First-principles data

Formula  Symmetry  Theory  Computed smallest valence-to-conduction band separation at the same k-point [eV]
NaInSnS4  Pmma  r²SCAN  1.98